## AgBi2VO6 (Cm, #8)
r2SCAN meta-GGA results
density: 7.38 g/cm³
cohesive energy: 4.52 eV/atom

## FeMoO4 (P-421m)
r²SCAN+U results
density: 5.49 g/cm³
energy above competing phases: 7 meV/atom
expt.: FeMoO4 (β (MnMoO4 type, monoclinic), C2/m): density = 4.368 g/cm³ (X-ray density)

## K2NiPdF6 (Fm-3m, #225)
r²SCAN+U results
density: 4.19 g/cm³
energy above competing phases: -2 meV/atom

## RbMnF4 (C2/m, #12)
r²SCAN+U results
density: 3.78 g/cm³
energy above competing phases: 13 meV/atom

## LiMgMn2Te4 (I-4, #82)
r²SCANh results
density: 4.25 g/cm³

## FeCl2 (C2/m, #12)
r²SCAN+U+rVV10 results
density: 3.26 g/cm³
energy above competing phases: -264 meV/atom
expt.: FeCl2 (hexagonal, R-3m): density = 3.16 g/cm³ (298 K)

## Li3DyS3 (Pm, #6)
r2SCAN meta-GGA results
density: 3.41 g/cm³
energy above competing phases: 40 meV/atom

## YNi2Al3 (P6/mmm, #191)
r2SCAN meta-GGA results
density: 5.07 g/cm³
energy above competing phases: -7 meV/atom
cohesive energy: 4.72 eV/atom
states at Fermi level: 0.36 per eV per atom

## LuAlF6 (Imma, #74)
r2SCAN meta-GGA results
density: 3.55 g/cm³
energy above competing phases: 62 meV/atom
cohesive energy: 5.72 eV/atom

## BaNb3O6 (P4/mmm, #123)
r2SCAN meta-GGA results
density: 6.19 g/cm³
energy above competing phases: 59 meV/atom
cohesive energy: 6.66 eV/atom
states at Fermi level: 0.16 per eV per atom

## Ca2TaN3 (Cmc21)
DFT (PBE) results
density: 5.08 g/cm³
cohesive energy: 5.89 eV/atom

## K2LiScSb2 (C222, #21)
r2SCAN meta-GGA results
density: 3.20 g/cm³
energy above competing phases: -52 meV/atom
cohesive energy: 2.93 eV/atom

## ZrNb3Ru4 (Im-3m)
DFT (PBE) results
density: 9.85 g/cm³
energy above competing phases: 31 meV/atom
cohesive energy: 7.05 eV/atom
states at Fermi level: 1.47 per eV per atom

## CoB2 (Fm-3m, #225)
DFT (PBE) results
density: 5.34 g/cm³
energy above competing phases: 634 meV/atom
cohesive energy: 5.47 eV/atom
states at Fermi level: 0.56 per eV per atom

## Ti2TcGa (F-43m)
r2SCAN meta-GGA results
density: 7.29 g/cm³
energy above competing phases: 240 meV/atom
cohesive energy: 5.00 eV/atom

## Cu2Mn3O8 (C2/m)
r²SCAN+U results
density: 5.33 g/cm³
energy above competing phases: 10 meV/atom
expt.: density = 5.23 g/cm³ (monoclinic, single crystal, directly measured density, not X-ray)

## Cs2La3YCl14 (P21/m, #11)
r²SCAN+rVV10 results
density: 3.48 g/cm³
energy above competing phases: 23 meV/atom
cohesive energy: 4.59 eV/atom

## TaNiB (P-62m, #189)
DFT (PBE) results
density: 12.49 g/cm³
energy above competing phases: 67 meV/atom
cohesive energy: 6.95 eV/atom
states at Fermi level: 0.31 per eV per atom

## Rh3TlPbTe2 (R-3m, #166)
r2SCAN meta-GGA results
density: 10.65 g/cm³
cohesive energy: 3.88 eV/atom
states at Fermi level: 0.24 per eV per atom

## BaPt5Pb3 (Cmcm)
r2SCAN meta-GGA results
density: 13.74 g/cm³
energy above competing phases: 136 meV/atom
cohesive energy: 4.68 eV/atom
states at Fermi level: 0.44 per eV per atom

## TlSr2CoO5 (P4/mmm, #123)
r²SCAN+U results
density: 7.04 g/cm³

## SrUTi2O6 (C2, #5)
r2SCAN meta-GGA results
density: 7.19 g/cm³
energy above competing phases: 43 meV/atom
cohesive energy: 6.71 eV/atom
states at Fermi level: 0.25 per eV per atom

## Mn2FeSiO5 (P-1, #2)
r²SCAN+U results
density: 4.58 g/cm³

## ScMn6Al2Ge4 (P6/mmm, #191)
r2SCAN meta-GGA results
density: 6.18 g/cm³
cohesive energy: 3.78 eV/atom
states at Fermi level: 0.528 per eV per atom